Calculated properties

Crystal & Space group & System & Method & Remark & Result \\
\hline
CdSn₃O₄ & Amm2 & on the lattice of Sn3ZnO4 & r²SCAN+rVV10 & - & theoretical E_gap 0.00 eV \\
NiYSb & F4̄3m & +0.8% biaxial strain in the (001) plane & PBEsol & doubtful: the gap is so narrow that the bands may be inverted & me* 0.79 m0 \\
CoCrCaC₂ & I4̄m2 & - & MS-PBEl & - & formation enthalpy 0.02 eV/atom \\
Ag₂CsPS₄ & I4̄2m & - & r²SCAN+D3(BJ) & - & theoretical Eg (direct) 2.228 eV \\
GaVCu₂O₄ & P6̄m2 & - & PBEsol+DMFT & - & largest screened d-shell local moment in the paramagnetic phase 1.898 μ_B; instantaneous d-shell moment (maximum over sites) 2.141 μ_B \\
PtTaS₄ & P2/m & at 2 GPa & HSE06+D3(BJ) & - & average volume per atom 17.9 Å^3/atom \\
C₈H₁₀N₂O₆ & P1 & at 1.5 GPa & HSE06+D3 & - & d_max from C to its first coordination shell 1.315 Å; ΔV/V -7.609 % \\
Rb₂SI₄ & I4/mmm & - & PBEsol & - & formation enthalpy -0.98 eV/atom \\
ordered Mg₀.₂₅Hg₀.₇₅S & R3m & +1.5% biaxial strain in the (11-20) plane & HSE06 & - & theoretical Eg (direct) 0.859 eV \\
NdCsO₂ & R3̄m & - & PBEsol & - & magnetic moment per atom 0.75 Bohr magnetons per atom \\
Ti2Ni6B & Fm-3m & - & BEEF-vdW & - & formation enthalpy -0.33 eV/atom \\
AgBGeS₄ & I4̄ & - & PBEsol & - & photon energy at which the absorption coefficient reaches 10 μm⁻¹ 2.160 eV; reflectance at 589 nm 33.91 %; refractive index at 589 nm 3.758; extinction coefficient at 589 nm 0.328; refractive index at 193 nm 2.138; extinction coefficient at 193 nm 1.972 \\